Simulation summary

DFT (r2SCAN) predicts that an O atom (bonded to 2 In and 1 Ga; 3.22 Å from the defect) at an O vacancy (charge +2; the missing O was bonded to 4 In; nearest metals In at 2.1 Å, In at 2.5 Å, In at 2.6 Å, In at 2.7 Å and Zn at 3.6 Å) in a-In–Ga–Zn–O with cation ratio In:Ga:Zn = 2:1:1 (remark: such values missed their lab check; a learned potential made the glass) has an oxygen-17 quadrupolar coupling C_Q of 4.55 MHz and an electric-field-gradient (EFG) asymmetry η of 0.17.

HSE06 on r²SCAN geometries gives an O atom (neighbours Ga at 1.88 Å (which has 4 O), Ga at 2.05 Å (5 O), In at 2.27 Å (6 O), In at 2.44 Å (6 O); 3.56 Å from the defect) at interstitial H (charge -1; as H on metal; nearest metals In at 1.9 Å, In at 2.0 Å, Ga at 2.6 Å, In at 2.9 Å and Ga at 3.4 Å) in a-InGaO (In:Ga = 1:1) (remark: such values missed their lab check; a learned potential made the glass; usually not the lowest form at this charge; includes a lasting rearrangement of the glass; the sign means little, as η is near 1) an oxygen-17 quadrupolar coupling C_Q of -3.89 MHz and an electric-field-gradient (EFG) asymmetry η of 0.92.

LAK on r²SCAN geometries gives an O atom (bonded to 3 In and 1 Zn; 2.98 Å from the defect) at interstitial H (charge -1; as H on metal; nearest metals In at 1.9 Å, In at 2.0 Å, Zn at 3.3 Å, Zn at 3.3 Å and Ga at 3.3 Å) in amorphous InGaZnO4 (remark: such values missed their lab check; a learned potential made the glass; usually not the lowest form at this charge; the sign means little, as η is near 1) an oxygen-17 quadrupolar coupling C_Q of -2.10 MHz.

LAK on r²SCAN geometries predicts that an O atom (bonded to 2 In and 1 Ga; 3.62 Å from the defect) at interstitial H (charge -1; as H on metal; nearest metals In at 1.7 Å, Ga at 2.9 Å, In at 3.0 Å, In at 3.4 Å and In at 3.4 Å) in a-In–Ga–Zn–O with cation ratio In:Ga:Zn = 3:1:2 (remark: such values missed their lab check; a learned potential made the glass; usually not the lowest form at this charge) has an oxygen-17 quadrupolar coupling C_Q of 4.21 MHz.

LAK on r²SCAN geometries predicts that an O atom (bonded to 1 In and 3 Ga; to 1 In and 2 Ga without the defect; 2.38 Å from the defect) at an O vacancy holding one H (charge -1; as H on metal; the missing O was bonded to 4 Ga; nearest metals Ga at 1.7 Å, Ga at 2.0 Å, Ga at 2.2 Å, Ga at 2.2 Å and Ga at 3.3 Å) in amorphous In-Ga oxide (In:Ga = 1:2) (remark: such values missed their lab check; a learned potential made the glass; it may ionize in a larger cell; metals trap two of the electrons, and in HSE06 such forms are almost never as stable as charge +1) has an oxygen-17 quadrupolar coupling C_Q of -2.88 MHz.

HSE06 on r²SCAN geometries predicts that an O atom (bonded to 3 In and 1 Ga at 1.86 to 2.44 Å) in a-In–Ga–Zn–O with cation ratio In:Ga:Zn = 4:1:1 (defect-free, melt-quenched sample 4) (remark: such values missed their lab check; a learned potential made the glass) has an oxygen-17 quadrupolar coupling C_Q of -3.17 MHz.

DFT (r2SCAN) predicts that an O atom (bonded to 1 In and 2 Ga at 1.84 to 2.22 Å) in a-In–Ga–Zn–O with cation ratio In:Ga:Zn = 3:1:1 (defect-free, melt-quenched sample 2) (remark: such values missed their lab check; a learned potential made the glass) has an oxygen-17 quadrupolar coupling C_Q of 3.33 MHz and an electric-field-gradient (EFG) asymmetry η of 0.64.

HSE06 on r²SCAN geometries predicts that an O atom (bonded to 4 In; 2.74 Å from the defect) at interstitial H (charge -1; as H on metal; nearest metals Zn at 1.7 Å, In at 2.0 Å, In at 2.8 Å, In at 3.0 Å and Zn at 3.1 Å) in a-In–Ga–Zn–O with cation ratio In:Ga:Zn = 5:1:6 (remark: such values missed their lab check; a learned potential made the glass; usually not the lowest form at this charge) has an oxygen-17 quadrupolar coupling C_Q of 1.83 MHz.